First-principles data

formula	system	theory	remark	NQCC C_Q for Ga-71 [MHz]	ηQ
amorphous InGaZnO4	Ga atom (bonded to 4 O; 3.79 Å from the defect) at an O vacancy holding one H (charge -1; as H on metal; the missing O was bonded to 3 In and 1 Zn; nearest metals Zn at 1.5 Å, Zn at 1.7 Å, Zn at 1.8 Å, Zn at 2.4 Å and Zn at 3.2 Å)	r²SCAN	such values missed their lab check; a learned potential made the glass; metals trap two of the electrons, and in HSE06 such forms are almost never as stable as charge +1; includes a lasting rearrangement of the glass	10.7	0.84